When the reaction O-Si(nPr)Cl2* + H → O-Si(nPr)Cl* + HCl (ligand's removal by a hydrogen atom; following O-H* + Si(nPr)Cl3 → O-Si(nPr)Cl2* + HCl; the grafted Si is bonded to one O of the surface) on OH-terminated α-cristobalite SiO2(101), 4.9 single SiOH/nm² (1.63 nm² simulation cell) is calculated with r2SCAN+rVV10 (remark: not checked against measurements), the Ea from the adsorbed state is 0.64 eV, the transition state energy with respect to the isolated reactants is 0.60 eV, the reverse barrier height with respect to the products in their adsorbed state is 0.51 eV and the Ea,overall incl. desorption (largest energy increase from any state to a later one) is 0.64 eV. We ran rev-vdW-DF2//r2SCAN+rVV10 on the reaction Cl* + SiMe3(NMe2) → NMe2* + SiMe3Cl (SiMe3(NMe2) = (dimethylamino)trimethylsilane) on Si(100)-(2×1) with Cl-Si-Si-Cl surface dimers (one Cl per dimer atom) (1.18 nm² periodic slab model) (remark: r2SCAN+rVV10 missed its lab check on barriers; a higher saddle may lie on the way) and found that its activation barrier relative to the adsorbed state is 1.84 eV and its TS energy relative to separated reactants is 1.40 eV.